First-principles data

Q: What does r²SCAN give for the (010) surface plane of Sn₄Pt (#68) (terminated by 2 Sn over Pt)?
A: The half the trace of the surface stress tensor (tensile positive) is -0.9 N/m.

Q: What does r²SCAN give for the (10-10) surface plane of RhLi (#187) (terminated by Rh over Li and, on the other side, terminated by Li over Rh)?
A: The averaged surface energy E_surf is 1.59 J/m^2 and the average tensile surface stress (τ_11 + τ_22)/2 is 0.5 N/m.

Q: What does r²SCAN+rVV10 with HSE06 band edges give for the point defect V(Ga) in GaMg₂AgTe₄ (#121)?
A: The no. of unpaired e⁻ (charge +2) is 1, the no. of unpaired e⁻ (charge +1) is 0.00, the no. of unpaired e⁻ (charge 0) is 1, the no. of unpaired e⁻ (charge -1) is 2, the no. of unpaired e⁻ (charge -2) is 1 and the no. of unpaired e⁻ (charge -3) is 0.00.

Q: What does HSE06 give for N vacancy in CaMg2N2 (P-3m1)?
A: The E(+3/+2) - E_VBM is 0.02 eV, the E_CBM - E(+3/+2) is 3.24 eV, the E(+2/+1) - E_VBM is 0.77 eV, the E_CBM - E(+2/+1) is 2.48 eV, the E(+1/0) - E_VBM is 3.24 eV and the E_CBM - E(+1/0) is 0.01 eV.

Task: estimate the r²SCAN result for the (10-12) surface plane of CuYbSi (#194) (terminated by CuSi over 2 Yb).
Answer: half the trace of the surface stress tensor (tensile positive) 1.5 N/m

Q: What does r²SCAN+rVV10 give for a statistically disordered mixed crystal of GeₓSn₁₋ₓS (x = 0.75) (#62)?
A: The atomic volume is 22.0 A^3/atom.

Q: What does r²SCAN give for the (210) surface plane of PdTiSi (#62) (terminated by Si over Ti)?
A: The half the trace of the surface stress tensor (tensile positive) is 1.8 N/m.

Q: What does r²SCAN give for Zr₅C₄O (#166)?
A: The atomic volume is 12.9 A^3/atom.